Computed values

At the DFT (r2SCAN) level, neutral hydrogen in an interstitial position in Ca3N [No. 193] (24-atom host supercell, Ca-rich regime) shows a defect formation energy of -0.71 eV.
At the r²SCAN-L level, MnFe9Co2 [P4/mmm] shows a density of states within about 0.4 eV of the Fermi level of 0.685 states/eV per atom, a spin polarisation near the Fermi level of 19.68 % and a largest spin moment on one atom of 2.611 μB.
According to vdW-DF, a neutral indium-on-gallium antisite in famatinite-type In3GaAs4 [No. 121] (supercell size: 32 atoms, reference: pure elements) (remark: doubtful: it includes the strain energy of another functional's geometry) has a defect formation energy of 0.66 eV.
At the hybrid DFT (HSE06) level, a neutral vacant palladium site in V6RuPd [No. 200] (supercell size: 32 atoms, reference: pure elements) (remark: doubtful: it includes the strain energy of another functional's geometry) shows a defect formation energy of 4.88 eV.
According to DFT (r2SCAN), Ba3Sr(100) surface [No. 12] (6.1 Å slab) (remark: doubtful) has a density of states within about 0.2 eV of the Fermi level of 1.372 states/eV per atom.
At the PET-MAD-S 1.6 (machine-learned potential) level, KNaTc2Cl12 [No. 166] shows an energy of formation of -1.08 eV/atom.
At the DFT-PBEsol level, MgTi2Pt2(100) surface [No. 127] (3.8 Å slab) shows a density of states within about 0.2 eV of the Fermi level of 1.673 states/eV per atom.
According to WC, Sb substituting for Pb (site 2 of 2) in Pb2ZrTiO6 [R3m] (1 in 8) has a calculated widest gap near the Fermi level of 2.692 eV and a calculated gap between filled and empty levels of 0.000 eV.
At the PET-OMat-S (machine-learned potential) level, MoCuRu3Ni3 [No. 25] shows an energy of formation of 0.09 eV/atom.
According to hybrid DFT (HSE06), an atomically thin sheet of PbI2 [No. 156] (layer number N = 1) has an electron affinity of 3.59 eV.
At the rev-vdW-DF2 level, a neutral vacant sulfur site (site 5 of 5) in Pt4S5Te3 [No. 6] (supercell size: 24 atoms, reference: pure elements) (remark: doubtful: it includes the strain energy of another functional's geometry) shows a defect formation energy of 2.06 eV.
According to hybrid DFT (HSE06), a neutral Hf-on-Sc antisite in ScHfGa6 [P4/mmm] (32-atom cell, from the pure elements) (remark: doubtful: it includes the strain energy of another functional's geometry) has a defect formation energy of 0.58 eV.
At the MS-B86bl level, PdAuSb2(10-10) surface [No. 164] (7.4 Å slab) shows a work function of 4.64 eV.
At the hybrid DFT (HSE06) level, Mg3Rh3In [No. 166] shows a density of states within about 0.4 eV of the Fermi level of 0.218 states/eV per atom, a shear modulus (Hill average) of 64.42 GPa, a Young's modulus (Hill average) of 162.5 GPa, an elastic constant C11 of 210.1 GPa, an elastic constant C12 of 78.11 GPa and an elastic constant C13 of 68.60 GPa.
At the DFT (LDA) level, a neutral In interstitial in Zr2ZnIn [P4/mmm] (32-atom cell) (remark: doubtful: a label or description may not fit the structure that was computed) shows a density of states within about 0.4 eV of the Fermi level of 0.770 states/eV per atom.
At the hybrid DFT (HSE06) level, sulfur-site phosphorus (site 2 of 2) in Cd2Zn2S3Se [No. 38] (1-in-12 replacement) shows a calculated widest gap near the Fermi level of 1.897 eV and a calculated gap between filled and empty levels of 0.000 eV.